Calculated properties

When CrW5 [C2/m, no. 12] is calculated with PBEsol+DMFT, the max. long-lived d moment (PM state) is 0.157 Bohr magnetons, the maximum short-time (τ = 0) d-shell moment is 1.877 Bohr magnetons and the effective mass enhancement is 1.070.

When Sr substituting for Y (site 3 of 3) in MgY3Ag4 [P4/mmm] (1 in 12) is calculated with SevenNet-0 (machine-learned potential), the substitutional energy is 0.28 eV.